DFT results

## CuZn2AlS4 [I-42m], nickel dopant on a copper site (Ni_Cu)
the study of a defect (r²SCAN, along one configuration coordinate) results
RT width of the acceptor PL band: 0.29 eV
total Huang-Rhys (HR) factor of the defect centre: 7.3

## La2TeO6 [P212121], Ca on La's site
r2SCAN results
RT width of the acceptor PL band: 0.71 eV

## Cs3Ag3Sb2 [R-3m], palladium dopant on a silver site (Pd_Ag)
the study of a defect (r²SCAN+rVV10, along one configuration coordinate) results
RT width of the acceptor PL band: 0.29 eV
total Huang-Rhys (HR) factor of the defect centre: 33.9

## LiMgAs [F-43m], germanium dopant on an arsenic site (Ge_As)
the study of a defect (r²SCAN+rVV10, along one configuration coordinate) results
RT width of the acceptor PL band: 0.31 eV
total Huang-Rhys (HR) factor of the defect centre: 7.2

## copper aluminum ditelluride [I-42d], nickel dopant on a copper site (Ni_Cu)
the study of a defect (r²SCAN, along one configuration coordinate) results
RT width of the acceptor PL band: 0.24 eV
total Huang-Rhys (HR) factor of the defect centre: 9.5

## mercury titanate [R-3], nitrogen dopant on an oxygen site (N_O)
the study of a defect (r²SCAN+rVV10, along one configuration coordinate) results
RT width of the acceptor PL band: 0.51 eV
total Huang-Rhys (HR) factor of the defect centre: 12.3

## gallium(III) sulfide [P63cm], phosphorus dopant on a sulfur site (P_S)
the study of a defect (r²SCAN, along one configuration coordinate) results
RT width of the acceptor PL band: 0.46 eV
total Huang-Rhys (HR) factor of the defect centre: 26.1

## PbSn2I6 [P-31m], indium dopant on a tin site (In_Sn)
the study of a defect (r²SCAN+rVV10, along one configuration coordinate) results
remark: relaxed again to a c axis 8% shorter than its try's
RT width of the acceptor PL band: 0.43 eV
total Huang-Rhys (HR) factor of the defect centre: 61.5

## Be2SiS2Br4 [Ibam], Al on Si's site
the study of a defect (r²SCAN+rVV10, along one configuration coordinate) results
remark: relaxed again to a volume 9% smaller than its try's
RT width of the acceptor PL band: 0.20 eV

## Zn3BeAlAsS4 [P1], P on S's site
the study of a defect (r²SCAN, along one configuration coordinate) results
RT width of the acceptor PL band: 0.32 eV
total Huang-Rhys (HR) factor of the defect centre: 8.8

## HgZn2Be2S5 [P21], P on S's site
the study of a defect (r²SCAN+rVV10, along one configuration coordinate) results
RT width of the acceptor PL band: 0.37 eV
total Huang-Rhys (HR) factor of the defect centre: 10.5

## Al3AsS3 [C2221], germanium dopant on an arsenic site (Ge_As)
the study of a defect (r²SCAN+rVV10, along one configuration coordinate) results
RT width of the acceptor PL band: 0.41 eV
total Huang-Rhys (HR) factor of the defect centre: 13.3

## Hf2Co2SbAs [I-42d], iron dopant on a cobalt site (Fe_Co)
the study of a defect (r²SCAN, along one configuration coordinate) results
RT width of the acceptor PL band: 0.20 eV
total Huang-Rhys (HR) factor of the defect centre: 5.7

## La3CuSiS7 [P63], P on S's site
r2SCAN results
RT width of the acceptor PL band: 0.42 eV
total Huang-Rhys (HR) factor of the defect centre: 18.1

## Be4Se3S [P-43m], As on Se's site
the study of a defect (r²SCAN, along one configuration coordinate) results
RT width of the acceptor PL band: 0.40 eV
total Huang-Rhys (HR) factor of the defect centre: 6.5

## KSr4P2I3 [P-3m1], Te on I's site
r2SCAN results
RT width of the acceptor PL band: 0.32 eV